complex of Rh(CH₂CHCH₂)₂(SiCl₃) with SiCl₃CH₂CHCH₂ resulting from gas-phase silyl group transfer between Rh(CH₂CHCH₂)₃ and Si₂Cl₆, calculated as a singlet by PBE0-D3(BJ)//ωB97X-D3(BJ) (remark: not checked against measurements) -> H(298 K) − ΣH(free reactants, 298 K) -146.6 kJ/mol